Calculated properties

Crystal; System; Functional; Remark; Result
gaseous Hf(NEtMe)2; name: bis(ethylmethylamido)hafnium; ωB97M-V//ωB97X-D3(BJ); not checked against measurements; "vertical ionization potential 6.10 eV; AIE (cation rearranges) 5.32 eV"
gaseous Hf(NMe2)2(OH)2; name: bis(dimethylamido)dihydroxohafnium; PBE0-D3(BJ)//ωB97X-D3(BJ); not checked against measurements; "vertical ionization potential 7.31 eV; adiabatic IE 6.86 eV"
gaseous GeCl(OH)2; name: chlorodihydroxogermanium; PBE0-D3(BJ)//ωB97X-D3(BJ); not checked against measurements; "vertical ionization potential 9.22 eV; adiabatic IE 8.02 eV; electron affinity (vertical) 1.95 eV; adiabatic electron affinity 2.95 eV; vertical detachment energy of the anion 3.81 eV"
gaseous SiEtCl3; name: trichloro(ethyl)silane; CCSD(T)//ωB97X-D3(BJ); not checked against measurements; "vertical ionization potential 11.27 eV; adiabatic IE 10.24 eV; vertical detachment energy of the anion 2.44 eV"
gaseous TiF(OH); name: fluoro(hydroxo)titanium; CCSD(T)//ωB97X-D3(BJ); not checked against measurements; "vertical ionization potential 7.49 eV; adiabatic IE 7.31 eV; electron affinity (vertical) 0.74 eV; adiabatic electron affinity 0.79 eV; vertical detachment energy of the anion 0.80 eV"
gaseous YI2; name: yttrium diiodide; ωB97M-V//ωB97X-D3(BJ); not checked against measurements; "vertical ionization potential 6.53 eV; adiabatic IE 6.49 eV; adiabatic electron affinity 1.83 eV"
gaseous MoF3(NH2); name: amidotrifluoromolybdenum; ωB97M-V//ωB97X-D3(BJ); not checked against measurements; "vertical ionization potential 8.82 eV; adiabatic IE 8.23 eV; electron affinity (vertical) 0.62 eV; adiabatic electron affinity 1.60 eV; vertical detachment energy of the anion 2.61 eV"
gaseous SiCpMe; name: (cyclopentadienyl)(methyl)silicon; CCSD(T)//ωB97X-D3(BJ); not checked against measurements; "vertical ionization potential 8.02 eV; adiabatic IE 7.21 eV; adiabatic electron affinity EA_ad (anion undergoes rearrangement) 0.36 eV; anion vertical detachment energy (after anion rearrangement) 0.92 eV"
gaseous nBu; name: butyl radical; ωB97M-V//ωB97X-D3(BJ); not checked against measurements; "vertical ionization potential 8.18 eV; AIE (cation rearranges) 6.95 eV"
gaseous Ga(PH3); name: (phosphine)gallium; PBE0-D3(BJ)//ωB97X-D3(BJ); not checked against measurements; "vertical ionization potential 5.55 eV; adiabatic IE 5.42 eV; electron affinity (vertical) 0.26 eV; adiabatic electron affinity 0.40 eV; vertical detachment energy of the anion 0.44 eV"
gaseous Sc(SH)2; name: bis(sulfanyl)scandium; PBE0-D3(BJ)//ωB97X-D3(BJ); not checked against measurements; "vertical ionization potential 7.11 eV; adiabatic IE 6.68 eV; electron affinity (vertical) 1.25 eV; adiabatic electron affinity 1.29 eV; vertical detachment energy of the anion 1.31 eV"
gaseous SiBr2; name: dibromosilylene; ωB97M-V//ωB97X-D3(BJ); -; "vertical ionization potential 9.67 eV; adiabatic IE 9.28 eV"